- Na6Al2As3P (Cm, no. 8): vdW-DF-C09 ΔE_mix vs. Ibam Na3AlAs2 and Ibam Na3AlP2 0.778 meV per atom